Computed values

* amorphous In-Ga-Zn oxide (In:Ga:Zn = 1:1:2), H atom (neighbours Zn at 1.61 Å (which has 3 O); nearest O at 2.55 and 2.81 Å; H at 1.59 Å) at two interstitial H from a split H2 (charge 0; as one H on metal and a hydroxyl; the metals nearest to either H are Zn at 1.6 Å, Zn at 2.5 Å, In at 2.6 Å, In at 2.6 Å and In at 2.8 Å): DFT (r2SCAN) (remark: such values missed their lab check, which had only other elements; a learned potential made the glass) quadrupole coupling C_Q of ²H 0.051 MHz, field-gradient asymmetry η 0.26
* amorphous Ga-Zn oxide (Ga:Zn = 5:1), H atom (neighbours Ga at 1.60 Å (which has 4 O), Zn at 2.05 Å (5 O); nearest O at 2.47 and 2.59 Å) at interstitial H (charge -1; as H on metal; nearest metals Ga at 1.6 Å, Zn at 2.0 Å, Ga at 3.1 Å, Zn at 3.1 Å and Zn at 3.2 Å): HSE06 on r2SCAN geometries (remark: such values missed their lab check, which had only other elements; a learned potential made the glass; usually not the lowest form at this charge; includes a lasting rearrangement of the glass) quadrupole coupling C_Q of ²H 0.073 MHz, field-gradient asymmetry η 0.15
* a-In-Zn-O (cation ratio In:Zn = 2:1), H atom (neighbours Zn at 1.66 Å (which has 3 O), In at 1.85 Å (5 O); nearest O at 2.36 and 2.42 Å) at an O vacancy with one H 4.4 Å away (charge -1; as H on metal; the missing O was bonded to 2 In and 2 Zn; the metals nearest to the vacant site are In at 1.8 Å, In at 2.0 Å, Zn at 2.2 Å, Zn at 3.2 Å and In at 3.5 Å): HSE06 on r2SCAN geometries (remark: such values missed their lab check, which had only other elements; a learned potential made the glass; the structure isn't a minimum in HSE06; it may ionize in a larger cell; metals trap two of the electrons, and in HSE06 such forms are almost never as stable as charge +1) quadrupole coupling C_Q of ²H 0.053 MHz, field-gradient asymmetry η 0.88
* a-Ga-Zn-O (cation ratio Ga:Zn = 1:2), H atom (of a hydroxyl; nearest O at 0.993 and 1.67 Å; its O has Ga at 1.88 Å (which has 4 O), Zn at 1.96 Å (4 O)) at interstitial H (charge +1; as a hydroxyl; nearest metals Zn at 2.4 Å, Ga at 2.4 Å, Zn at 2.5 Å, Zn at 2.7 Å and Ga at 2.9 Å): HSE06 on r2SCAN geometries (remark: such values missed their lab check, which had only other elements; a learned potential made the glass) quadrupole coupling C_Q of ²H 0.207 MHz, field-gradient asymmetry η 0.11